{"compound": "Si (silicon)", "system": "Sn–vacancy defect pair (SnSi–VSi), charge +1, spin 1/2, about C2h symmetry, nucleus: Si with 3 Si at 2.34 to 2.39 Å and 1 Sn at 2.89 Å, 3.86 Å from the atom with the most spin, mean of 4 alike", "method": "HSE06 hybrid DFT", "remark": "sensitive to the k-mesh; rough, as it's sensitive to the k-mesh; the isotropic part lacks core polarization", "isotropic ²⁹Si hyperfine parameter A_iso [MHz]": -32.2, "axial component b of the ²⁹Si hyperfine tensor (A∥ = a + 2b) [MHz]": -6.53}